gas-phase reaction e + Al(SH) → SH⁺ + Al + 2e; ωB97M-V//ωB97X-D3(BJ) (remark: not checked against measurements); 0 K thermochemical threshold energy: 14.36 eV